crystal & space group & system & theory & remark & result & expt. \\
\hline
ScInN$_{2}$ & R-3m & neutral N monovacancy, simulation box of 28 atoms & PBE & - & mean outward shift of the defect site's first shell of neighbours 0.021 Å; largest shift of a host atom 0.129 Å & - \\
NaCuAs & P6$_{3}$/mmc & - & PBE & - & lattice constant a 4.063 Å; lattice constant c 8.827 Å & - \\
alpha-Ga2O3 & R-3c & (0001) surface, 4.5 Å film & PBEsol+D3(BJ) & - & electron affinity 4.1 eV & Ga2O3 (C2/m): electron affinity 4 eV \\
Ge$_{7}$C & P3m1 & - & rev-vdW-DF2 & - & density of states within about 0.4 eV of the Fermi level 0.135 states/eV per atom & - \\
HgGeNAs & P3m1 & - & PET-OMat-S (machine-learned potential) & - & formation energy 0.4 eV/atom & - \\
Li$_{4}$SSe & R-3m & (11-20)-oriented surface, 10.4 Å thick layer & LDA & - & electron affinity 2.5 eV & - \\
MgZnTe$_{2}$ & P3m1 & (11-20)-oriented surface, 6.6 Å thick layer & WC & doubtful: it includes the strain energy of another functional's geometry & surface energy 0.4 J/m2 & - \\
RhGe & Pnma & (001)-oriented surface, 13.0 Å thick layer & r2SCAN & - & density of states within about 0.2 eV of the Fermi level 0.453 states/eV per atom & - \\
InN & F-43m & (110) surface, 7.1 Å film & PBEsol & - & electron affinity 4.7 eV & InN (P63mc): electron affinity 5.8 eV (approximate) \\
WMo$_{3}$N$_{4}$ & P-6m2 & - & MACE-MPA-0 (machine-learned potential) & - & formation energy -0.4 eV/atom & - \\
W$_{2}$Mo & I4/mmm & (001)-oriented surface, 14.2 Å thick layer & r2SCAN & doubtful: it includes the strain energy of another functional's geometry & surface energy 4.4 J/m2 & - \\
SiO$_{2}$ & I4$_{1}$/amd & (100)-oriented surface, 5.3 Å thick layer & PBEsol & - & electron affinity 3.0 eV & SiO2 (amorphous): electron affinity 0.9 eV (298 K) \\